Crystal & Symmetry & Method & Remark & Result \\
\hline
Zn$_8$SbO$_5$(BO$_3$)$_2$(OH)$_3$ & C2, No. 5 & r2SCANh & - & computed minimum direct band gap 1.58 eV; computed E$_{gap}$ with SO coupling 1.56 eV; ρ 4.20 g cm⁻³; energy relative to competing phases 134 meV per atom \\
Rb$_6$SeI$_4$ & R$\bar{3}$c, No. 167 & HSE06 & - & computed minimum direct band gap 2.53 eV \\
TmBi$_2$O$_4$Br & P4/mmm, No. 123 & HSE06 & 4f levels left out & computed minimum direct band gap 2.86 eV \\
Ba3Ga3Ge2TaO14 & P321 & HSE06 & - & computed minimum direct band gap 5.36 eV; ρ 5.74 g cm⁻³; energy relative to competing phases -20 meV per atom \\